First-principles data

LaO3 (space group Cmcm, orthorhombic) was studied in r2SCAN meta-GGA, where its shear modulus equals 38 GPa and its Young's modulus equals 101 GPa.
Within r2SCAN, against HSE06's band edges, Fe incorporated on the Ti sublattice in La2Ti2O7 (lanthanum dititanate) (space group P21, monoclinic) is found to have a defect's donor level, below the conduction-band bottom of 2.79 eV, a defect's acceptor level, above the valence-band top of 1.88 eV and a defect's deepest level, from the nearer band edge of 1.88 eV.
Within r2SCAN meta-GGA, the Mg-Pt-Ag compound Mg6PtAg5 (space group Cmmm, orthorhombic) is found to have a magnetic moment of 0.00 μB/atom.
BiO2 (bismuth dioxide) (space group C2/c, monoclinic) was studied in r2SCAN for the defects, against the other code's G0W0 band edges, where its p-type doping limit above G0W0's valence-band top equals 1.05 eV and its n-type doping limit below G0W0's conduction-band bottom equals -0.26 eV.